First-principles data

r2SCAN+D3(BJ) gives a sheet of SnS2 an ionization potential (IP) of 7.07 eV.